Calculated properties

compound  space group  case  theory  a-axis lattice thermal conductivity of a single 100 nm grain [W/(m·K)]  b-axis κph within one 100 nm crystallite [W/(m·K)]  lattice thermal conductivity κL of an individual 100 nm crystallite along the c axis [W/(m·K)]
InSbS4  P2/m  at 600 K  r2SCAN+rVV10  3.5  4.1  0.58
alpha-samarium(III) sulfide  Pnma  absolute temperature 600 K  r²SCAN  1.1  1.7  0.89
gold(III) oxide  Fdd2  absolute temperature 600 K  r²SCAN  13  8.6  4.6
CsVS2O8  P-3  absolute temperature 600 K  r2SCAN+U  1.4  1.4  0.63